HfSSe/WTe2 vdW heterojunction / HSE06 with r2SCAN's spin-orbit shift (remark: unreliable, as it has next to no gap) / computed energy gap of the bottom layer 1.14 eV / computed energy gap of the top layer 1.41 eV
WSeTe/ZrSe2 vdW heterojunction / HSE06 with r2SCAN's spin-orbit shift (remark: unreliable, as it has next to no gap) / computed energy gap of the bottom layer 1.08 eV / computed energy gap of the top layer 1.49 eV
BN/ZrNBr vdW heterojunction / HSE06 with r2SCAN's spin-orbit shift / computed energy gap of the bottom layer 2.58 eV / computed energy gap of the top layer 5.65 eV
MgPSe3/MoSTe vdW heterojunction / HSE06 with r2SCAN's spin-orbit shift / computed energy gap of the bottom layer 1.49 eV / computed energy gap of the top layer 3.04 eV